Computed values

monoclinic InNaK<sub>2</sub>P<sub>2</sub> (C2/c, #15), point defect Se<sub>P</sub>, 1 of 8 replaced
functional: DFT (PBEsol)
lattice constant a: 9.359 Å
lattice constant b: 14.94 Å
lattice constant c: 6.651 Å
mean distance from the doped site to its 4 nearest neighbours: 2.927 Å
change in volume per atom: 2.132 %